Simulation summary

NiAs-type aluminium arsenide, Br replacing As, 1 out of 24
functional: HSE06
ΔE_sub: -0.47 eV

(11-20)-oriented AlIn₃N₃P surface [P3m1, #156], film 5.3 angstroms in thickness
functional: r²SCAN
E_vac − E_VBM: 5.24 eV

NbHf₃C₂Si₂ [P3m1, #156], neutral Nb antisite on the Hf site (site 1 of 3), periodic cell with 32 atoms
functional: OFR2
N(E) within ~0.4 eV of EF: 0.391 states/eV per atom

(1 0 0)-oriented ZnPd₆Si surface [I4/mmm, #139], film 4.0 angstroms in thickness
functional: PBEsol
workfunction: 5.00 eV

(10-10)-oriented InAuY surface [P-62m, #189], film 19.8 angstroms in thickness
functional: HSE06
N(E) within ~0.2 eV of EF: 0.429 states/eV per atom

FeCo4Pd3Pt3Cu [Pm]
functional: PBEsol
volume: 13.0 A^3/atom

Y8CN3 [R-3m], Ta substituting for Y (next to 3 N), 1 in 32
functional: PBEsol
N(E) within ~0.4 eV of EF: 0.802 states/eV per atom

Ag2CuSn [Pm], Au substituting for Cu (next to 6 Ag, 2 Cu and 4 Sn), 12.5% Au
functional: r²SCAN
remark: doubtful
N(E) within ~0.4 eV of EF: 0.279 states/eV per atom